At the PBEsol level, Cd4Zn4S7Se (space group P3m1) shows a reciprocal of the direction-averaged inverse hole effective mass of 0.390 m_0, a G_Hill of 22.47 GPa, a Young's modulus (Voigt–Reuss–Hill average) of 60.51 GPa, an elastic stiffness c11 of 94.32 GPa and an elastic stiffness c12 of 50.18 GPa. According to r²SCAN+rVV10, Ca2PtNiGe2 (space group P-4m2) has an electronic density of states near the Fermi level (within about 0.2 eV) of 0.671 states/eV per atom.